Computed values

At the optB86b-vdW level, cesium strontium bromide (CsSrBr₃) (space group P4/mbm) shows a net magnetic moment of 0.00 μB/atom.
According to GGA-PBE, lithium iodide (LiI) (space group I4̄3m) has a net magnetic moment of 0.00 μB/atom.
According to r²SCAN, the thulium gold nitride Tm₃AuN (space group Cmcm) (remark: 4f moments left out) has a net magnetic moment of 0.19 μB/atom.
According to r²SCAN, Ag2LaLuS4 (space group P21) has a net magnetic moment of 0.00 μB/atom.
According to r²SCAN, ordered Hg₀.₈Cd₀.₂ (space group P2₁3) has a net magnetic moment of 0.00 μB/atom.
According to r²SCAN, Eu2CdAs2 (space group Cmc21) has a net magnetic moment of 2.80 μB/atom.
According to r²SCAN, GdIr3Be2 (space group P6/mmm) has a net magnetic moment of 1.18 μB/atom.
According to r²SCAN+rVV10, the zinc chromium sulfide ZnCrS₂ (space group I2₁2₁2₁) has a net magnetic moment of 1.00 μB/atom.
At the HSE level, magnesium sulfate (MgSO₄) (space group I4̄) shows a net magnetic moment of 0.00 μB/atom.
According to GGA-PBE, the W-Os compound W₂Os (space group I4/mcm) has a net magnetic moment of 0.00 μB/atom.
According to r²SCAN, Li2MnSn (space group P4/nmm) has a net magnetic moment of 0.00 μB/atom.
At the r²SCAN level, BaGa(BO₃)F₂ (space group P6₃/m) shows a net magnetic moment of 0.00 μB/atom.
According to r²SCANh, the barium palladium oxide BaPdO₂ (space group Cmcm) has a net magnetic moment of 0.00 μB/atom.
According to GGA-PBE, Sr2Co17 (space group R-3m) has a net magnetic moment of 1.44 μB/atom.
At the GGA-PBE level, the Na-Sr-Sn-Bi compound NaSr₅Sn₂Bi (space group Imm2) shows a net magnetic moment of 0.00 μB/atom.
At the GGA-PBE level, the W-Ni-Os compound WNi₂Os₃ (space group Pm) shows a net magnetic moment of 0.00 μB/atom.